Simulation summary

When interstitial O in amorphous InGaZnO4 of low density (5.53 g/cm³) (at a site where it rests at charge 0 as a peroxide ion, with O bonded to Zn at 1.89 Å, In at 2.10 Å, and O bonded to Ga at 1.88 Å, Zn at 2.13 Å) is calculated with r2SCAN meta-GGA (remark: a learned potential made the glass; not checked against measurements, and a related check on crystals missed; a single hole may be bound too weakly; one site in one model), the (2-/-) double acceptor level below the conduction band is 0.57 eV and the (2-/-) double acceptor level above the valence band is 0.68 eV.